Task: estimate the RPBE + Boltzmann transport result for Ni3Sn4 [C2/m] (remark: the same calculation in r2SCAN missed its lab check).
Answer: xx component of the phonon-limited resistivity tensor at T = 295 K, a direction 22.4 micro-ohm cm, phonon-limited electrical resistivity along the b axis at 295 K, ρyy 11.0 micro-ohm cm, electron–phonon-limited resistivity ρzz(295 K) 20.7 micro-ohm cm, electron–phonon-limited resistivity ρxz(295 K) 7.74 micro-ohm cm and phonon-limited electrical resistivity at 295 K, averaged over directions 15.2 micro-ohm cm